Calculated properties

Crystal  Space group  Case  Method  ΔE relative to R3m [meV per atom]
4H-SiC  No. 186  initialized in the P63mc phase  SevenNet-0 (machine-learned potential)  1.32